## D022 VPt3 (I4/mmm)
DFT (r2SCAN) results
average QTAIM atomic volume of V: 9.1 Å^3
average QTAIM atomic volume of Pt: 16.6 Å^3

## K2S2O6 (P321)
r2SCAN + SOC results
VB spin splitting: 0.00 meV
spin splitting of the conduction band: 0.00 meV

## HfZrMoPd (P4mm)
DFT (r2SCAN) results
Im ε_inter at ħω = 0.5 eV: 64
Im ε_inter at ħω = 0.75 eV: 53
Im ε_inter at ħω = 1 eV: 44
Im ε_inter at ħω = 1.25 eV: 33
Im ε_inter at ħω = 1.5 eV: 25
Im ε_inter at ħω = 2 eV: 23

## Na3Gd(CO3)3 (Ama2)
DFT (r2SCAN) results
elastic tensor component C44: 34.7 GPa
elastic tensor component C55: 29.3 GPa
elastic tensor component C66: 28.3 GPa